DFT results

Crystal & System & Method & Remark & CTL (0/-1) relative to the o-HfO$_{2}$ VBM [eV] & Trap depth ε(0/-1) below the o-HfO$_{2}$ CBM [eV] & (0/-1) charge transition level above the a-SiO$_{2}$ VBM [eV] & E$_{CBM}$(a-SiO$_{2}$) − ε(0/-1) [eV] & CTL (-1/-2) relative to the o-HfO$_{2}$ VBM [eV] & Trap depth ε(-1/-2) below the o-HfO$_{2}$ CBM [eV] \\
\hline
missing oxygen atom near the interface of o-HfO$_{2}$(100) on a-SiO$_{2}$ & 0.3 Å into orthorhombic HfO$_{2}$ from interface 2, site bonded to 2 Hf + 1 Si & DFT-HSE06 & one site in one model; this method missed its lab check & 5.20 & 0.83 & 5.62 & 1.85 & 5.53 & 0.50 \\